First-principles data

NpAs2 (neptunium diarsenide) (space group P4/nmm, #129), (100) surface, 9.8 Å film; LDA (remark: doubtful: it includes the strain energy of another functional's geometry); surface energy 1.59 J/m2